When YSc5Ni6 (Cmmm) is calculated with DFT (r2SCAN), the unscreened free-carrier plasma energy ħω_p is 5.73 eV, the lowest unscreened intraband plasma energy over electric-field directions is 5.60 eV, the position of the lowest plasmon resonance is 13.11 eV, the localized surface plasmon resonance quality factor −ε_1/ε_2 at 633 nm is 0.14, the α_s (opaque sample) is 41 % and the light transmittance τ_v of a 10 nm layer is 46 %.
When Zn2Sb (C2/m) is calculated with DFT (r2SCAN), the unscreened free-carrier plasma energy ħω_p is 6.82 eV, the lowest unscreened intraband plasma energy over electric-field directions is 4.62 eV, the position of the lowest plasmon resonance is 13.51 eV, the localized surface plasmon resonance quality factor −ε_1/ε_2 at 633 nm is 0.28, the α_s (opaque sample) is 29 % and the light transmittance τ_v of a 10 nm layer is 14 %.
We ran DFT (r2SCAN) on Sr4AuIn3 intermetallic (No. 123) and found that its unscreened free-carrier plasma energy ħω_p is 4.76 eV, its lowest unscreened intraband plasma energy over electric-field directions is 4.02 eV, its position of the lowest plasmon resonance is 10.18 eV, its localized surface plasmon resonance quality factor −ε_1/ε_2 at 633 nm is 0.79, its α_s (opaque sample) is 33 % and its light transmittance τ_v of a 10 nm layer is 44 %.
We ran DFT (r2SCAN) on Y2RuPdAl4 intermetallic (No. 38) and found that its unscreened free-carrier plasma energy ħω_p is 3.65 eV, its lowest unscreened intraband plasma energy over electric-field directions is 3.17 eV, its position of the lowest plasmon resonance is 15.20 eV, its localized surface plasmon resonance quality factor −ε_1/ε_2 at 633 nm is 0.17, its α_s (opaque sample) is 42 % and its light transmittance τ_v of a 10 nm layer is 29 %.